Calculated properties

formula, space group, system, theory, result, lab value
VTiSr3O7, #107, -, r²SCAN+U, density 5.13 g/cm³; energy above competing phases 4 meV/atom, -
SnTi4Sb, #107, -, r2SCAN, density 6.28 g/cm³; energy above competing phases 21 meV/atom; cohesive energy 4.54 eV/atom; states at Fermi level 0.53 per eV per atom, -
SnAg5Mg2, #55, -, r²SCAN+rVV10, density 8.11 g/cm³; energy above competing phases 17 meV/atom; cohesive energy 2.97 eV/atom; states at Fermi level 0.27 per eV per atom, -
PtRb2Te2, #71, -, r²SCAN+rVV10, density 6.01 g/cm³; energy above competing phases -53 meV/atom; cohesive energy 3.50 eV/atom, -
VNiTe2, #53, -, r2SCAN, density 6.57 g/cm³; energy above competing phases 14 meV/atom; cohesive energy 3.88 eV/atom; states at Fermi level 0.18 per eV per atom, -
Mn3BaO6, #14, -, r²SCAN+U, density 5.12 g/cm³; energy above competing phases 29 meV/atom, -
GeSeS, #14, -, r2SCAN, density 3.69 g/cm³; energy above competing phases 8 meV/atom; cohesive energy 3.46 eV/atom, GeSeS (α): density = 4 g/cm³
LaVGe3, P63/mmc, -, r²SCAN+rVV10, density 6.95 g/cm³; energy above competing phases -51 meV/atom; cohesive energy 4.93 eV/atom; states at Fermi level 0.13 per eV per atom, -
VMn2SbO6, #14, -, r²SCAN+U, density 5.80 g/cm³; energy above competing phases 35 meV/atom, -
Ruddlesden–Popper Zr2Ba3O7, -, -, r2SCAN, density 6.08 g/cm³; energy above competing phases -1 meV/atom; cohesive energy 6.59 eV/atom, -
Al5RhSc, #123, -, MS2, density 3.99 g/cm³; states at Fermi level 0.30 per eV per atom, -
YTa3N6, Pnma, -, r2SCAN, density 9.74 g/cm³; energy above competing phases 30 meV/atom; cohesive energy 7.08 eV/atom, -
WCu7Sr16O28, #1, -, r²SCAN+U, density 5.51 g/cm³; energy above competing phases 52 meV/atom, -
ZnNi3La3, #63, -, r²SCAN+rVV10, density 7.56 g/cm³; energy above competing phases -2 meV/atom; cohesive energy 4.45 eV/atom; states at Fermi level 0.74 per eV per atom, -
MnAl31Bi16P16, C2, -, r²SCAN+rVV10, density 4.83 g/cm³; energy above competing phases 95 meV/atom; cohesive energy 3.68 eV/atom, -
BaLi2GeS4, #121, -, r2SCAN, density 3.23 g/cm³; energy above competing phases -24 meV/atom; cohesive energy 4.05 eV/atom, "density = 3.303 g/cm³ (tetragonal, calculated from X-ray cell)"
In5Cu2Ti4, #139, -, r2SCAN, density 7.26 g/cm³; energy above competing phases 140 meV/atom; cohesive energy 3.60 eV/atom; states at Fermi level 0.40 per eV per atom, -
V15Mo, Pm-3m, no spin, r2SCAN, density 6.66 g/cm³; cohesive energy 4.75 eV/atom; states at Fermi level 1.608 per eV per atom, -
Mg2OSe, P4/nmm, -, r²SCAN+rVV10, density 3.95 g/cm³; energy above competing phases 84 meV/atom; cohesive energy 4.46 eV/atom, -
Mo7Cr8BiF48, #148, -, r²SCAN+U, density 4.38 g/cm³; energy above competing phases 8 meV/atom, -
SnRu63, #42, -, r2SCAN, density 12.39 g/cm³; energy above competing phases 16 meV/atom; cohesive energy 6.24 eV/atom; states at Fermi level 0.75 per eV per atom, -
HfNdSbO6, #149, -, HSE06, density 7.12 g/cm³; energy above competing phases 39 meV/atom, -
BaMg2As2O8, #148, -, r2SCAN, density 4.55 g/cm³; energy above competing phases -21 meV/atom; cohesive energy 4.96 eV/atom, -
AlCdSbS, #160, -, r2SCAN, density 4.45 g/cm³; energy above competing phases 18 meV/atom; cohesive energy 3.12 eV/atom, -
TiGa2, I41/amd, -, r2SCAN, density 6.74 g/cm³; energy above competing phases -25 meV/atom; cohesive energy 3.94 eV/atom; states at Fermi level 0.31 per eV per atom, -
AgZn2BO4, I-42m, -, r2SCAN, density 6.27 g/cm³; energy above competing phases 45 meV/atom; cohesive energy 4.56 eV/atom, -
Al2Ca2O5, #46, -, r²SCAN+rVV10, density 3.53 g/cm³; energy above competing phases -4 meV/atom; cohesive energy 6.27 eV/atom, "density = 3480 kg/m³ (orthorhombic, prepared at 2500 MPa, X-ray density)"
Gd(CN2)Cl, P21/m, -, r2SCAN, density 5.29 g/cm³; energy above competing phases -17 meV/atom; cohesive energy 5.87 eV/atom, -
LiIn7Si4F24, P-43m, -, PBE0, density 3.73 g/cm³; energy above competing phases 48 meV/atom, -
MgCrO4, C2/m, -, r2SCAN, density 3.15 g/cm³; energy above competing phases 14 meV/atom; cohesive energy 5.02 eV/atom, -
cubic GeTe, #225, -, rev-vdW-DF2, density 6.16 g/cm³; energy above competing phases 15 meV/atom, density = 6.14 g/cm³ (halite)
Al8In3WSb12, #1, -, r²SCAN+rVV10, density 5.00 g/cm³; energy above competing phases 159 meV/atom; cohesive energy 3.38 eV/atom, -